Computed values

Task: estimate the r2SCAN meta-GGA result for cubic BAs [F-43m, #216] (in tension along [110], other stresses relaxed).
Answer: ΔV/V0 at 15% tensile strain 10.6 %, ΔV/V0 at 17.5% tensile strain 12.2 %, ΔV/V0 at 20% tensile strain 13.5 %, ΔV/V0 at 22.5% tensile strain 14.9 %, ΔV/V0 at 25% tensile strain 16.0 % and ΔV/V0 at 27.5% tensile strain 16.9 %

Q: What does r2SCAN meta-GGA give for cubic Cu [Fm-3m, #225] (in tension along [210], other stresses relaxed)?
A: The ΔV/V0 at 10% tensile strain is 1.6 %.

Task: estimate the r2SCAN meta-GGA result for cubic InP [F-43m, #216] (in tension along [100], other stresses relaxed).
Answer: ΔV/V0 at 1% tensile strain 0.3 %, ΔV/V0 at 2.5% tensile strain 0.7 %, ΔV/V0 at 5% tensile strain 1.5 %, ΔV/V0 at 7.5% tensile strain 2.4 %, ΔV/V0 at 10% tensile strain 3.3 % and ΔV/V0 at 12.5% tensile strain 4.4 %

Task: estimate the r2SCAN meta-GGA result for cubic Si [Fd-3m, #227] (in shear on (111) along [11-2], other stresses relaxed).
Answer: volumetric strain at a shear strain of 42% -6.8 % and volumetric strain at a shear strain of 45.5% -7.9 %